- interstitially incorporated Co in amorphous Ta2O5, charge +2, Fermi level at the gap centre, ⟨lowest-energy site⟩ averaged over the simulation cells: HSE06 on r2SCAN geometries (remark: not checked against measurements; a learned potential made the glass) solution energy (against a free Co atom) -5.43 eV
- complexation reaction [Mn(H2O)6]³⁺ + C2H6O7P2²⁻ = [Mn(C2H6O7P2)(H2O)4]⁺ + 2 H2O in water, ligand, in any protonation state: 1-hydroxyethane-1,1-diphosphonate: ωB97M-V/SMD//B3LYP-D4 with 12 explicit outer waters (remark: this method missed its lab check; the method's mean absolute error on like measurements is 2.5 log units) log10 of the binding constant at 25 °C 10.6, standard Gibbs energy of reaction at 25 °C -60.6 kJ/mol
- reaction NiCp(NO)* → Ni(cyclo[CCHCHCHCH])(NO)* + H* on Al/Ni-terminated NiAl(110) precovered with 2.1 CH3CH(CH2)CH3 per nm², A = 0.94 nm²: optB88-vdW//rev-vdW-DF2 (remark: the same calculation in rev-vdW-DF2 missed its lab check on clean surfaces' barriers) activation barrier from the adsorbed reactant 1.79 eV, energy of the transition state relative to the gas-phase reactant -0.68 eV, energy of the transition state less that on the clean surface, both relative to the gas -0.11 eV
- the reaction MoO2Cl2* → MoO2Cl* + Cl* on Mo(321) precovered with 7.2 CH3 per nm², 1.11 nm² cell: harmonic transition-state theory on rev-vdW-DF2 (remark: this method missed its lab check on clean surfaces' barriers; the layer rearranges into a higher form than its reference, and a lower one may exist; the barrier may be too high, as the path starts above the reactants' lowest state; the search may have missed a lower arrangement of the layer; no saddle was found on the path; may be too fast, as any rise to the separated fragments isn't counted) log10 of the forward rate constant in s⁻¹ (200 °C) 8.3, log10 of the forward rate constant in s⁻¹ (300 °C) 9.3, log10 of the forward rate constant in s⁻¹ (400 °C) 10.0
- MgAl2O4 spinel in Fd-3m, Er on Al's site: r2SCAN meta-GGA (remark: this charge state isn't settled) distance from the Er atom to its nearest neighbour, O (charge +1) 2.10 Å, displacement of the Er atom from the lattice site (charge +1) 0.02 Å
- bare β-Ga2O3(010), ordered monolayer of the sulfonic acid C4H10O3S (R-SO3H → RSO3* + H*, R = butyl, H* on a surface anion), 2.91 molecules/nm², 2 per cell: BEEF-vdW on rev-vdW-DF2 geometries (remark: not checked against measurements; the uncoated surface has a lower, rebuilt form) reaction energy per molecule (from the uncoated surface and the gas, negative if favourable) -2.77 eV
- amorphous InGaZnO4 with a surface OH density of 6.9 nm⁻², band of the Hf-O stretch of O bonded to Ga and Hf (mixed with the Ga-O stretch of O bonded to Ga and Hf; one mode per cell) at the reacting site after the step O-H* + HfCl4 → O-HfCl3* + HCl, simulation cell of 1.2 nm²: DFT (PBEsol) (remark: one small patch, and a learned potential made the glass; the product may have lower forms) mean length of the stretching bonds 1.868 Å
- wurtzite aluminium nitride, manganese substitutional on aluminum (Mn_Al), N↑ − N↓ equivalent to 4 μB at q = 0 and 5 μB at q = -1: r2SCAN + one-dimensional multiphonon theory with HSE06 coupling (remark: other routes probably dominate; such values missed their lab check badly, and real capture can be far faster) direct multiphonon capture cross-section at 300 K (electron capture at charge 0) 2.8e-24 cm²